product complex of the gas-phase protolysis MnCp2 + CH3OH → Mn(CH3O)Cp + CpH, sextet
functional: ωB97M-V//ωB97X-D3(BJ)
remark: not checked against measurements; a ground state's spin is unsure
enthalpy change from the free reactants at 298 K: 9.0 kJ mol⁻¹

W(110)/a-Al₂O₃/W(110) (+6.2 O/nm²), O atom (bonded to 2 Al at 1.77 to 1.87 Å and 1 W at 2.53 Å; bonded to the added W; 4.6 Å into the amorphous Al2O3 from the electrode's outer plane) at W on Al's site (2.4 Å into the amorphous Al2O3 from the electrode's outer plane) in a stack
functional: r2SCAN ΔSCF
remark: atoms' shifts narrowly missed their lab check; one small model of the interface; the stack has a lower, rebuilt form; includes a wider rearrangement of the stack
O 1s chemical shift relative to the same atom in the absence of the defect: -2.17 eV

GaN, S(N)–Vac(Ga), total magnetization (μB): 2 for q = 0, 1 for q = -1
functional: r²SCAN
remark: such barriers missed their lab check, and real ones can be far lower
electron capture barrier from Marcus theory (initial charge state 0): 0.53 eV

near-interface H interstitial in the h-BN/ML MoS₂ heterostructure, 3.6 Å into the h-BN from interface 2, bonded to 1 N at charge +1, bonded to 2 B at charge -1
functional: HSE06+D3(BJ)
remark: one site in one model; a metastable level; includes a wider rearrangement of the stack; not converged with the cell's size; this method missed its lab check; includes rebonding
ΔQ (0/-1): 38.0 amu^½ Å

GaP, Sc(Ga) center, atoms exchanged with reservoirs of the pure elements
functional: HSE
remark: a hybrid suits this metal reservoir poorly; not checked against measurements
formation energy with the Fermi level at midgap: -0.54 eV
stable charge state q at midgap EF: 0.00 e
formation energy E_f of the defect with charge 0 for a Fermi level at the top of the valence band: -0.54 eV

monoclinic ZrO₂ in P2₁/c, #14, C(O)–Hf(Zr), charge +1, spin 1/2, on the O site with 3 Zr at a mean 2.09 Å, about C1 symmetry, nucleus: Zr with 7 O at 2.04 to 2.29 Å, 3.15 Å from the atom with the most spin
functional: PBEsol on HSE06 geometries
remark: the isotropic part is numerically unsure by about 3 MHz; the isotropic part lacks core polarization
⁹¹Zr Fermi contact term A_iso: -18.3 MHz

In-Ga-Zn oxide (amorphous, 3:1:2 metal atomic ratio), O atom (neighbours Ga at 1.86 Å (which has 4 O), Ga at 1.88 Å (4 O), Ga at 1.89 Å (3 O); 3.09 Å from the defect) at an O vacancy with one H 3.6 Å away (charge 0; as H on metal; the missing O was bonded to 3 In and 1 Ga; the metals nearest to the vacant site are Zn at 1.7 Å, Ga at 1.8 Å, In at 2.5 Å, Zn at 2.9 Å and Zn at 3.5 Å)
functional: LAK on r2SCAN geometries
remark: a learned potential made the glass; this form is never the stable one in HSE06
atomic s spin population ρs in the PAW sphere: 0.007 electrons
p-orbital spin population in the atom's PAW sphere: 0.047 electrons

gas-phase dissociation CoFCl(tmeda)⁺ → CoCl(tmeda) + F⁺, tmeda: tetramethylethylenediamine
functional: ωB97M-V//ωB97X-D3(BJ)
remark: not checked against measurements
E_diss at 0 K: 14.88 eV

amorphous In-Ga-O with In:Ga = 1:5, Ga atom (bonded to 5 O at 1.88 to 2.00 Å), quenched structure 7, no defects
functional: HSE06 on r2SCAN geometries
remark: such values missed their lab check; a learned potential made the glass
⁷¹Ga quadrupole coupling constant (C_Q): 4.1 MHz

AlN, Li(Al)–Hᵢ, charge +1, spin 1, about Cs symmetry, nucleus: N with 4 Al at 1.88 to 1.90 Å, 2.92 Å from the atom with the most spin, mean of 2 alike
functional: r2SCAN on HSE06 geometries
remark: the ground state is unsure
¹⁴N quadrupole coupling constant e²qQ/h: 0.16 MHz
spin-up minus spin-down electron count in the atom's Voronoi cell: 0.042 electrons

β-Ga2O3 in C2/m, F on O's site next to a vacancy of Ga, on the Ga site with 4 O neighbours at a mean 1.84 Å and the O site with 3 Ga neighbours at a mean 1.91 Å, net spin 2 μB at charge 0 and 1 μB at charge -1
functional: HISS
remark: from an extrapolated curve; such barriers missed their lab check, and real ones can be far lower
classical electron trapping barrier from configuration-coordinate potential energy curves, defect charge 0 before capture: 0.57 eV

regular Si–O bond near the SiO₂/Si₀.₅Ge₀.₅(001) interface, with the Si₀.₅Ge₀.₅ strained to Si, 0.8 Å into the amorphous SiO2 from interface 1, total charge 0, reaction: among the atoms of Si-O + H2O, a step that breaks O-H and forms Si-O, Si-O and O-H
functional: HISS
remark: one path at one site in one model; not checked against measurements
total-energy change from initial to final state: 1.46 eV

c-BN, Agᵢ center
functional: HSE
remark: a lower state may be missing; not converged with the cell's size; less sure for a partly filled d or f shell; a charge may not be stable; the host's gap may be too narrow; the guest may have taken a host atom's site; this method missed its lab check
trap level Et − Ev (3−/−): 5.67 eV
trap depth Ec − Et (3−/−): 0.12 eV

gaseous TeO3, name: tellurium trioxide
functional: G0W0@ωB97X-D3(BJ)//ωB97X-D3(BJ)
remark: not checked against measurements
negative of the energy of occupied level 2 relative to vacuum, counted from the highest, degenerate levels grouped: 12.9 eV
negative of the energy of occupied level 3 relative to vacuum, counted from the highest, degenerate levels grouped: 15.2 eV
negative of the energy of occupied level 4 relative to vacuum, counted from the highest, degenerate levels grouped: 15.3 eV
negative of the energy of occupied level 5 relative to vacuum, counted from the highest, degenerate levels grouped: 19.7 eV
negative of the energy of occupied level 6 relative to vacuum, counted from the highest, degenerate levels grouped: 30.0 eV
negative of the energy of occupied level 7 relative to vacuum, counted from the highest, degenerate levels grouped: 32.0 eV

the aqueous reaction HF + In(OH)2(NHInF2(H2O))(H2O) → In(OH)2(NH2)(H2O) + InF3(H2O), undissociated molecules at 1 mol/L in pure water, no explicit solvent
functional: DLPNO-CCSD(T)/CBS//B3LYP-D4 plus ωB97M-V/SMD solvation
remark: checked against only a few measurements; the continuum hydrates HF too weakly
ΔG_rxn at 25 °C: -20.2 kJ mol⁻¹

rutile GeO2 in P42/mnm, Au on Ge's site, charge 0, spin 1/2, about C2h symmetry, nucleus: Ge with 6 O at 1.86 to 1.91 Å, 3.47 Å from the atom with the most spin, mean of 4 alike
functional: PBEsol on HSE06 geometries
⁷³Ge quadrupolar coupling constant: 18.0 MHz
spin-up minus spin-down electron count in the atom's Voronoi cell: 0.002 electrons

CdSe in P6₃mc, #186, wurtzite
functional: r²SCAN
Cd Bader charge in its CdSe_4 coordination unit: 0.81 e
Se Bader charge in its SeCd_4 coordination unit: -0.81 e

isolated Mo adatom on Pd(111) at an A step (square microfacet)
functional: transition-state theory on r2SCAN+rVV10 with PBEsol's prefactor
remark: this method missed its lab check on barriers; the adatom is metastable, as it's lower once it enters or rearranges the surface; functionals disagree on its spin; the slab's magnetism may be an artefact
hopping rate per path for step descent at 25 °C: 0.20 s⁻¹
hopping rate per path for step descent at 100 °C: 96 s⁻¹
hopping rate per path for step descent at 250 °C: 110000 s⁻¹
hopping rate per path for step descent at 400 °C: 5.4e+06 s⁻¹

WSi2 in I4/mmm, Zr on W's site
functional: optB86b-vdW on r2SCAN geometries
remark: not checked against measurements; may not be converged with the cell's size
solution energy of Zr relative to bulk Zr and bulk W: 0.23 eV

Au in Fm3̄m, #225, suspended (111)-oriented film, 1.19 nm in thickness,, 5-atomic-layer slab, ordered Cl adsorption on the top side at a coverage of 6.8 × 10¹⁴ atoms/cm², conduction along [12̄1] at 300 K
functional: PBEsol + non-self-consistent spin-orbit coupling on rescaled r2SCAN geometries
remark: not checked against measurements; the adsorbed atoms are so close that they probably repel and overlap
conductance per unit width in the ballistic limit: 11.2 G₀/nm
Sharvin conductance per unit cross section GSh/A: 0.735 ×10¹⁵ S/m²
conductance per unit cross section relative to bulk in the ballistic limit: 0.832
(σ/τ)/(σ/τ)_bulk at equal constant τ: 0.636
ballistic conductance normalized to the clean-film value in the same crystallographic direction: 0.841

gas-phase proton-transfer reaction WF₃I₃ + HI → WF₂I₄ + HF
functional: ωB97M-V//ωB97X-D3(BJ)
remark: this method missed its lab check on transition metals' reaction enthalpies
enthalpy change of the reaction at 298 K: 35.6 kJ mol⁻¹
Gibbs free energy change for the reaction at 100 °C and 1 bar: 39.6 kJ mol⁻¹
Gibbs free energy change for the reaction at 200 °C and 1 bar: 40.9 kJ mol⁻¹
Gibbs free energy change for the reaction at 300 °C and 1 bar: 42.1 kJ mol⁻¹
Gibbs free energy change for the reaction at 400 °C and 1 bar: 43.4 kJ mol⁻¹

NiSi2 in Fm-3m, Y migration by the vacancy mechanism, on Ni's site, paired with a vacancy of Ni
functional: r²SCAN
remark: in the lowest pair an atom of Si has filled the Ni vacancy and left its own site empty
yttrium Bader net charge in the minimum-energy state: 1.51 e
Y magnetic moment in the lowest-energy configuration: 0 μB
relaxation volume in the lowest-energy state: 17.2 Å^3
d_min(Y-Si) in the lowest-energy configuration: 2.63 Å
d_min(Y-Ni) in the lowest-energy configuration: 2.86 Å

alpha-Ta, migration of the Pd(Ta)–Vac(Ta) pair, path: the lowest for long-range travel
functional: GGA-PBEsol
Em: 1.41 eV

OH-covered bixbyite In₂O₃(111), bridging OH site density 3.4 per nm², reaction OH* + H2S → SH* + H2O (surface group's replacement), surface supercell of 1.78 nm²
functional: rev-vdW-DF2//r2SCAN+rVV10
remark: not checked against measurements; a barrierless path may exist; the product isn't quite the equation's; the saddle may be that of another motion
forward barrier from an intermediate state: 0.14 eV
saddle-point energy relative to the separated reactants: -0.47 eV
ΔE‡_rev (referenced to an intermediate): 0.51 eV
overall energy barrier including desorption (largest rise from any state to a later one): 0.41 eV